{"compound": "Sc2GaTe", "space_group": "Cmcm, #63", "method": "hybrid DFT (HSE06)", "heat of formation [eV per atom]": -1.00}
{"compound": "BaGdFe4O7", "space_group": "P2_1, #4", "method": "r2SCAN+U", "heat of formation [eV per atom]": -2.20}
{"compound": "Ag2CdSnSe2S2", "space_group": "C2, #5", "method": "DFT (r2SCAN)", "heat of formation [eV per atom]": -0.43}
{"compound": "Nb3Cr3N", "space_group": "Fd-3m", "method": "DFT (r2SCAN)", "heat of formation [eV per atom]": -0.34}
{"compound": "Sc2GeTe4", "space_group": "R-3m", "method": "hybrid DFT (HSE06)", "heat of formation [eV per atom]": -0.98}
{"compound": "RuSeS", "space_group": "P2_13, #198", "method": "DFT (r2SCAN)", "heat of formation [eV per atom]": -0.60}
{"compound": "Ir3Zn5", "space_group": "Amm2, #38", "method": "DFT (r2SCAN)", "heat of formation [eV per atom]": -0.16}
{"compound": "ScTiN2", "space_group": "R-3m, #166", "method": "DFT (PBEsol)", "heat of formation [eV per atom]": -2.01}
{"compound": "TbMgPd", "space_group": "P-62m, #189", "method": "DFT (r2SCAN)", "heat of formation [eV per atom]": -0.70}
{"compound": "Nb2Ni3Ga", "space_group": "P6_3/mmc, #194", "method": "DFT (r2SCAN)", "heat of formation [eV per atom]": -0.33}
{"compound": "Zr3TiGe4O12", "space_group": "Pm, #6", "method": "r2SCANh", "heat of formation [eV per atom]": -2.56}
{"compound": "Ti2In2N", "space_group": "P-3m1", "method": "DFT (r2SCAN)", "heat of formation [eV per atom]": -0.84}
{"compound": "Ba3Mo2O9", "space_group": "R-3c, #167", "method": "hybrid DFT (HSE06)", "heat of formation [eV per atom]": -2.57}
{"compound": "HfV2Ga4", "space_group": "I4/mmm", "method": "DFT (r2SCAN)", "heat of formation [eV per atom]": -0.44}
{"compound": "tavorite-type LiCr(PO4)F", "method": "r2SCAN+rVV10", "heat of formation [eV per atom]": -2.67}
{"compound": "CdIn4P4Se", "space_group": "I-4, #82", "method": "r2SCAN+rVV10", "heat of formation [eV per atom]": -0.38}
{"compound": "hexagonal BaAl2O4", "space_group": "P6_3, #173", "expt.": "BaAl2O4 (hexagonal, P63): formation enthalpy -2324.2 kJ/mol (298 K)", "method": "DFT (r2SCAN)", "heat of formation [eV per atom]": -3.33}
{"compound": "Y4AuTe3", "space_group": "Cmmm, #65", "method": "r2SCAN+rVV10", "heat of formation [eV per atom]": -1.41}
{"compound": "Sc4Al4O11", "space_group": "P1, #1", "method": "r2SCAN+rVV10", "heat of formation [eV per atom]": -3.46}
{"compound": "Ta2CoSi2", "space_group": "C2/m, #12", "method": "DFT (r2SCAN)", "heat of formation [eV per atom]": -0.60}
{"compound": "Sr3Nb6O11", "space_group": "P-3m1, #164", "method": "r2SCAN+rVV10", "heat of formation [eV per atom]": -2.70}
{"compound": "KTbTe4", "space_group": "P4/nbm, #125", "method": "DFT (PBEsol)", "heat of formation [eV per atom]": -0.93}
{"compound": "BaCa6Mg6", "space_group": "R3m, #160", "method": "DFT (r2SCAN)", "heat of formation [eV per atom]": -0.05}
{"compound": "Rb2WO4", "space_group": "C2/m", "method": "hybrid DFT (HSE06)", "heat of formation [eV per atom]": -2.19}